First-principles data

* TlIn₃SbBi₃ (Amm2), point defect Zn_In (4-fold site), 16.7% Zn doping: PBE DOS near E_F (about ±0.4 eV) 0.436 states/eV per atom
* BaRuNiAs2 (I-4m2), neutral Ru vacancy, 25-atom cell: PBEsol DOS near E_F (about ±0.4 eV) 0.663 states/eV per atom
* molybdenum mononitride (P6₃/mmc), point defect Vac_N⁰, 32-atom supercell: LDA DOS near E_F (about ±0.4 eV) 0.411 states/eV per atom
* Si₂CGe (P3m1): GFN1-xTB (tight binding) DOS near E_F (about ±0.4 eV) 0.096 states/eV per atom
* Ni₄Fe₃Mn (I4/mmm), point defect Cr_Fe (next to 4 Fe and 8 Ni), 16.7% Cr doping: PBEsol (remark: doubtful) DOS near E_F (about ±0.4 eV) 1.003 states/eV per atom, spin polarization near E_F -14.66 %, net μ_spin per cell 18.95 μB, largest single-site spin moment (m_max) 2.666 μB
* pentatantalum trisilicide (Fmmm): PBEsol DOS near E_F (about ±0.4 eV) 0.370 states/eV per atom
* manganese diboride (P6/mmm), point defect Bᵢ⁰, 24-atom supercell: r2SCAN DOS near E_F (about ±0.4 eV) 0.247 states/eV per atom, spin polarization near E_F 13.04 %, net μ_spin per cell 0.763 μB, largest single-site spin moment (m_max) 2.779 μB
* B20 nickel monosilicide (P2₁3): LAK DOS near E_F (about ±0.4 eV) 0.333 states/eV per atom
* WTaS₄ (P-6m2), point defect Fe_W, 1 out of 4: LDA DOS near E_F (about ±0.4 eV) 0.486 states/eV per atom, spin polarization near E_F 15.53 %, net μ_spin per cell 1.472 μB, largest single-site spin moment (m_max) 1.287 μB
* Nb₂CN (P-3m1), point defect Vac_N⁰ (site 2 of 2), 48-atom supercell: PBEsol DOS near E_F (about ±0.4 eV) 0.435 states/eV per atom
* Ta4NbN5 (P-6m2), Zr substituting for Nb, 1 in 4: r²SCAN+SOC (remark: doubtful) DOS near E_F (about ±0.4 eV) 0.118 states/eV per atom
* In₂PSb (R3m): r2SCAN DOS near E_F (about ±0.4 eV) 0.047 states/eV per atom
* TiWO₄ (Imm2), point defect Sc_Ti, 1 out of 4: optB88-vdW DOS near E_F (about ±0.4 eV) 0.295 states/eV per atom
* Ti₂GeSi₃ (C2), point defect As_Si (next to 5 Si and 5 Ti), 16.7% As doping: PW91 DOS near E_F (about ±0.4 eV) 0.334 states/eV per atom
* Ge₃C (P-4m2), point defect Ga_Ge (site 2 of 4), 4.17% Ga doping: GFN1-xTB (tight binding) DOS near E_F (about ±0.4 eV) 0.101 states/eV per atom
* MoWTe₄ (Pmn2₁): optB88-vdW DOS near E_F (about ±0.4 eV) 0.325 states/eV per atom
* TiTa₂C₃ (Immm), point defect Ti_Ta⁰, 30-atom supercell: r2SCAN DOS near E_F (about ±0.4 eV) 0.287 states/eV per atom
* V2AlC MAX phase (P63/mmc), Zn substituting for Al, 25% Zn: rSCAN DOS near E_F (about ±0.4 eV) 0.539 states/eV per atom
* Nb2WCrN2 (P4mm): r2SCAN DOS near E_F (about ±0.4 eV) 0.321 states/eV per atom
* Pb₂Pd (I4/mcm), point defect Ni_Pd, 1 out of 8: r2SCAN DOS near E_F (about ±0.4 eV) 0.490 states/eV per atom
* TiGeSi (Fdd2), (100) surface, 6.1 Å film: r2SCAN DOS near E_F (about ±0.4 eV) 0.676 states/eV per atom
* NiSrO₂ (Cmcm): rVV10+U DOS near E_F (about ±0.4 eV) 0.241 states/eV per atom, spin polarization near E_F -17.91 %, largest single-site spin moment (m_max) 1.170 μB
* Ta₆CN₂ (P312): LDA DOS near E_F (about ±0.4 eV) 0.319 states/eV per atom
* GaIn₂As₂Sb (P3m1), point defect Sn_In (next to 4 As), 25% Sn doping: r2SCAN DOS near E_F (about ±0.4 eV) 0.179 states/eV per atom